Simulation summary

| Formula | Symmetry | System | Method | E_vac − EF [eV] |
|---|---|---|---|---|
| Al3Mo8N16(0001) | R-3m, no. 166 | - | r²SCAN | 7.13 |
| FeCoSi2 | P21 | (10-1) surface | r²SCAN | 4.66 |